tetragonal Fe2NiB (iron nickel boride) (I-4) by r2SCAN -> E_form -0.16 eV atom⁻¹
hexagonal Nd3FeGaSe7 (neodymium iron gallium selenide) (P6_3) by r2SCAN -> E_form -1.59 eV atom⁻¹
cubic V3GaH3 (vanadium gallium hydride) (Pm-3n) by r2SCAN -> E_form -0.29 eV atom⁻¹
diamond-cubic Ge (Fd-3m) by LDA -> E_form 0.00 eV atom⁻¹